First-principles data

[r2SCAN] Zr6CoRh [I4/mmm, #139]: bare Drude plasma energy = 3.64 eV, minimum unscreened plasma energy over polarizations = 3.16 eV, lowest-energy plasmon = 17.00 eV, quasi-static Q_LSPR (−ε1/ε2) at 633 nm = 0.24, solar absorptance of an opaque sample = 37 %, daylight transmittance of a 10 nm film = 21 %